First-principles data

Within PBEsol, the band of the symmetric Ru-O stretch of O bonded to Pt and Ru (one mode per cell) at the reacting site after the step RuO4 → RuO3* + O* on bare Pt(111) (1.1 nm² cell) (remark: not checked against measurements; the product may have lower forms) is found to have an IR intensity per cell from the dynamic dipole normal to the surface of 3.2 km/mol.
gaseous TeOF3 (name: trifluorooxotellurium) was studied in G0W0@ωB97X-D3(BJ)//ωB97X-D3(BJ) (remark: not checked against measurements), where its binding energy of occupied level 13 counted down from the HOMO, degenerate levels counted once equals 18.1 eV, its binding energy of occupied level 14 counted down from the HOMO, degenerate levels counted once equals 22.4 eV, its binding energy of occupied level 15 counted down from the HOMO, degenerate levels counted once equals 30.4 eV, its binding energy of occupied level 16 counted down from the HOMO, degenerate levels counted once equals 32.3 eV, its binding energy of occupied level 17 counted down from the HOMO, degenerate levels counted once equals 36.6 eV and its binding energy of occupied level 18 counted down from the HOMO, degenerate levels counted once equals 38.0 eV.
Ti in place of Mo at the CSL interface of tetragonal MoSi2(110) with body-centered cubic Ta(110) (A = 1.06 nm² per solute, coincidence lattice of 3:7 surface meshes, azimuthal rotation 24.7°, Ta strained by 1.4% and -3.1%) was studied in RPBE (remark: the same calculation in r2SCAN missed its lab check; an idealized interface, with no sites tried inside the Ta; the conductor would break within itself first), where its change in ideal work of separation per segregant atom, Rice-Wang thermodynamic model, segregant on the Ta fracture surface (negative if embrittling) equals 1.88 eV.
Within r²SCAN, an O atom (bonded to 1 In and 2 Ga; to 2 In and 2 Ga without the defect; 3.11 Å from the defect) at an O vacancy (charge 0; the missing O was bonded to 2 In and 2 Ga; nearest metals Ga at 1.6 Å, In at 1.8 Å, In at 2.5 Å, Ga at 2.8 Å and Zn at 2.9 Å) in a-InGaZnO (In:Ga:Zn = 2:3:1) (remark: not checked against measurements; a learned potential made the glass; with the core hole its sign may differ) is found to have an O 1s BE shift (initial state only) vs. mean O BE of the defect-free film of -0.18 eV and an initial-state oxygen 1s core-electron binding energy minus that of the same atom without the defect of 0.40 eV.
Within r2SCAN+rVV10, a surface O atom (bonded to H and 2 Al, and to Hf of the adsorbate; donating an H bond to O; 1.3 Å below the adsorbate-free surface's top heavy atom) beside intact adsorbed Hf(OtBu)4 on amorphous Al2O3 surface with OH at an areal density of 7.2 nm⁻² (coverage = 0.45/nm2) (remark: one small patch, and a learned potential made the glass; the surface is metastable, as it has a lower form; partly dissociated, with a bond stretched by over 18%; a bond of the surface opens) is found to have a bond distance R(O–H) of 0.99 Å, a shortest O–Al bond of 1.89 Å, a longest O–Al bond length of 1.93 Å, a substrate–adsorbate bond distance d(O–Hf) of 2.60 Å and a donated H-bond length (H···O) of 1.89 Å.
Within r²SCAN, an O atom (bonded to 3 In; 3.72 Å from the defect) at an O vacancy holding one H (charge +1; as H on metal; the missing O was bonded to 3 In and 1 Ga; nearest metals In at 2.2 Å, In at 2.2 Å, In at 2.2 Å, Ga at 2.3 Å and Ga at 4.0 Å) in amorphous indium gallium oxide with an atomic In:Ga ratio of 2:1 (remark: not checked against measurements; a learned potential made the glass; without the cell's charged background, about 0.2 eV higher per unit of positive charge; with the core hole its sign may differ) is found to have an O 1s BE shift (initial state only) vs. mean O BE of the defect-free film of -0.69 eV and an initial-state oxygen 1s core-electron binding energy minus that of the same atom without the defect of 0.05 eV.
Within HSE06 on r2SCAN geometries, an H atom (neighbours Zn at 1.70 Å (which has 4 O), In at 1.85 Å (5 O); nearest O at 2.36 and 2.43 Å) at an O vacancy with one H 2.9 Å away (charge -1; as H on metal; the missing O was bonded to 2 In, 1 Ga and 1 Zn; the metals nearest to the vacant site are In at 1.4 Å, Ga at 1.7 Å, In at 2.5 Å, Zn at 2.5 Å and In at 3.6 Å) in a-InGaZnO (In:Ga:Zn = 3:1:1) (remark: such values missed their lab check, which had only other elements; a learned potential made the glass; metals trap two of the electrons, and in HSE06 such forms are almost never as stable as charge +1) is found to have a ²H C_Q of 0.084 MHz and a quadrupolar asymmetry of 0.02.
Within ωB97M-V/SMD//B3LYP-D4 with no outer waters, the aqueous equilibrium [TiO(H2O)5]²⁺ + C2H4O3 ⇌ [Ti(C2H3O3)(OH)(H2O)4]²⁺ + H2O (ligand, in any protonation state: glycolate) (remark: not checked against measurements, and ωB97M-V/SMD's mean absolute error on binding constants is 9.3 log units) is found to have a log_10 K (25 °C) of -1.5 and a standard reaction Gibbs energy at 25 °C of 8.4 kJ mol⁻¹.
S on O's site next to S on O's site in alpha-quartz SiO2 in P3221 (charge +1, spin 1/2, about C2 symmetry, nucleus: Si with 3 O at 1.59 to 1.60 Å and 1 S at 2.15 Å, 2.15 Å from the atom with the most spin, mean of 2 alike) was studied in r2SCAN on HSE06 geometries (remark: the isotropic part lacks core polarization), where its Si-29 contact hyperfine constant equals 3.59 MHz and its anisotropic ²⁹Si hyperfine constant b (A∥ = a + 2b) equals -1.03 MHz.
Within TASK on r2SCAN geometries, rutile GeO2 (P42/mnm) with Mo/(Mo+Ge) = 6.25% (2.2×10²¹ cm⁻³) (periodic charge-neutral doping, pristine r2SCAN lattice constants, SOC not included) (remark: not checked against measurements) is found to have a mean position of the minority-spin Mo d resonance in the conduction band with respect to the valence band top of 4.48 eV, a bottom of the minority-spin Mo d level in the conduction band above the valence band edge of 4.16 eV, a highest energy of the minority-spin Mo d-like states in the conduction band above the top of the valence band of 4.90 eV, a minority-spin Mo d-level occupancy in the CB of 0.0 % and a minority-spin Mo d conduction-band level weight on Mo of 78 %.
Within HISS, iron at an interstitial site in GaAs (gallium monoarsenide) (total spin moment of 4 μB in the +2 charge state and 3 μB in the +1 charge state, with a metastable structure in the +2 charge state) (remark: this method missed its lab check) is found to have a (+/2+) double donor level above the valence band of 0.09 eV and a (+/2+) double donor level below the conduction band of 1.63 eV.
interstitial H near the GeO2/Ge(001) interface (depth of 0.3 Å in amorphous GeO2 from interface 2, 1 O neighbor(s) in charge state +1, 1 O neighbor(s) in charge state -1) was studied in r²SCAN (remark: one site in one model; includes a wider rearrangement of the stack; the H stays a proton, with its electrons on the stack's own atoms; the same calculation in HSE06 missed its lab check), where its effective electron correlation energy, U_eff, of the defect in charge state 0 equals -0.43 eV.
cyclo[C(CH2CH3)CH2CH2CH2CH](ads) on Ir(100) was studied in optB88-vdW//rev-vdW-DF2 (remark: the same calculation in rev-vdW-DF2 missed its lab check), where its chemisorption or physisorption energy (negative if bound) equals -1.79 eV and its ΔE_form (ref. CH4(g) and H2(g)) equals 4.09 eV.
Within HSE06, substitutional manganese on the zinc site in ZnO (zinc monoxide) (charge 0, spin 5/2, about C3v symmetry, nucleus: Mn with 4 O at 2.03 to 2.04 Å, part of the defect and with the most spin) (remark: transition-metal guests' couplings missed their lab check; the orbital term is left out, and may be large) is found to have a smallest-magnitude principal value of the ⁵⁵Mn hyperfine tensor of -138 MHz, a ⁵⁵Mn principal HFCC A_ii (intermediate in magnitude) of -138 MHz, a largest-magnitude principal value of the ⁵⁵Mn hyperfine tensor of -138 MHz and a contact hyperfine coupling of manganese-55 arising from core spin polarization of -232 MHz.
CHCHCCHCH adsorbate on Al/Cu-terminated η2-CuAl(001) slab (axes b < c < a) was studied in RPBE//rev-vdW-DF2 (remark: the same calculation in rev-vdW-DF2 missed its lab check), where its ΔE_form (ref. CH4(g) and H2(g)) equals 7.12 eV.
Within DD-PBE0 on HSE06 geometries, substitutional nickel on the hafnium site in hafnon (hafnium(IV) silicate) (charge 0, spin 1, about C1 symmetry, nucleus: Ni with 6 O at 2.02 to 2.21 Å, part of the defect and with the most spin) (remark: transition-metal guests' couplings missed their lab check; the orbital term is left out, and may be large) is found to have a dipolar hyperfine parameter T for ⁶¹Ni (A_∥ = A_iso + 2T) of 3.07 MHz.